amorphous Ga2O3, Ga atom (bonded to 6 O; to 5 O without the defect; 2.52 Å from the defect) at interstitial H (charge -1; as a hydroxyl; nearest metals Ga at 2.3 Å, Ga at 2.5 Å, Ga at 2.7 Å, Ga at 2.8 Å and Ga at 3.0 Å)
functional: HSE06 on r²SCAN geometries
remark: such values missed their lab check; a learned potential made the glass; metals trap two of the electrons; includes a lasting rearrangement of the glass; the sign means little, as η is near 1
nuclear quadrupole coupling constant C_Q of ⁷¹Ga: 17.3 MHz

amorphous Ga-Zn mixed oxide with a molar Ga-to-Zn ratio of 1:1, Ga atom (bonded to 4 O; 3.11 Å from the defect) at interstitial H (charge +1; as a hydroxyl; nearest metals Ga at 2.4 Å, Zn at 2.6 Å, Ga at 2.7 Å, Zn at 2.9 Å and Ga at 3.1 Å)
functional: HSE06 on r²SCAN geometries
remark: such values missed their lab check; a learned potential made the glass
nuclear quadrupole coupling constant C_Q of ⁷¹Ga: 9.3 MHz

amorphous Ga-Zn mixed oxide with a molar Ga-to-Zn ratio of 2:1, Ga atom (bonded to 4 O; 3.28 Å from the defect) at an O vacancy with one H 2.8 Å away (charge -1; as H on metal; the missing O was bonded to 2 Ga and 1 Zn; the metals nearest to the vacant site are Ga at 1.5 Å, Ga at 1.5 Å, Zn at 2.6 Å, Ga at 3.5 Å and Zn at 3.5 Å)
functional: HSE06 on r²SCAN geometries
remark: such values missed their lab check; a learned potential made the glass; metals trap two of the electrons; the sign means little, as η is near 1
nuclear quadrupole coupling constant C_Q of ⁷¹Ga: -21.3 MHz

amorphous In-Ga mixed oxide with a molar In-to-Ga ratio of 1:5, Ga atom (bonded to 4 O; to 5 O without the defect; 2.06 Å from the defect) at an O vacancy (charge +2; the missing O was bonded to 3 Ga; nearest metals Ga at 2.1 Å, Ga at 2.4 Å, Ga at 3.0 Å, Ga at 3.1 Å and Ga at 3.6 Å)
functional: HSE06 on r²SCAN geometries
remark: such values missed their lab check; a learned potential made the glass; includes a lasting rearrangement of the glass
nuclear quadrupole coupling constant C_Q of ⁷¹Ga: -25.9 MHz

a-InGaZnO (In:Ga:Zn = 1:4:1), Ga atom (bonded to 5 O; to 4 O without the defect; 2.50 Å from the defect) at an O vacancy (charge +2; the missing O was bonded to 3 In and 1 Ga; nearest metals In at 2.4 Å, In at 2.5 Å, In at 2.5 Å, Ga at 2.5 Å and Ga at 3.2 Å)
functional: HSE06 on r²SCAN geometries
remark: such values missed their lab check; a learned potential made the glass; includes a lasting rearrangement of the glass
nuclear quadrupole coupling constant C_Q of ⁷¹Ga: 26.2 MHz

amorphous In-Ga mixed oxide with a molar In-to-Ga ratio of 1:2, Ga atom (bonded to 4 O; to 5 O without the defect; 2.68 Å from the defect) at an O vacancy holding one H (charge -1; as H on metal; the missing O was bonded to 2 In and 1 Ga; nearest metals In at 1.9 Å, In at 1.9 Å, Ga at 1.9 Å, In at 3.3 Å and Ga at 3.5 Å)
functional: r²SCAN
remark: such values missed their lab check; a learned potential made the glass; metals trap two of the electrons, and in HSE06 such forms are almost never as stable as charge +1
nuclear quadrupole coupling constant C_Q of ⁷¹Ga: 29.4 MHz
electric field gradient asymmetry parameter: 0.73

amorphous Ga-Zn mixed oxide with a molar Ga-to-Zn ratio of 5:1, Ga atom (bonded to 4 O; 3.37 Å from the defect) at interstitial H (charge +1; as a hydroxyl; nearest metals Ga at 2.3 Å, Ga at 2.4 Å, Ga at 2.5 Å, Ga at 2.6 Å and Ga at 3.4 Å)
functional: LAK on r²SCAN geometries
remark: such values missed their lab check; a learned potential made the glass; includes a lasting rearrangement of the glass
nuclear quadrupole coupling constant C_Q of ⁷¹Ga: 20.0 MHz